{"formula": "trigonal tribarium diantimonide (Ba3Sb2)", "sg": "P-3m1, #164", "xc": "DFT-LDA", "mean atomic volume [Å3/atom]": 41.4}
{"formula": "rhombohedral In4AlAs4Sb", "sg": "R3m, #160", "xc": "r2SCAN meta-GGA", "a-axis length [angstrom]": 4.331, "unit-cell edge length c [angstrom]": 52.91, "D_calc [g/cm3]": 5.261, "average nearest-neighbor distance [angstrom]": 2.608, "shortest In–X distance (X in the first shell) [angstrom]": 2.642, "longest In bond length in the first coordination shell [angstrom]": 2.834}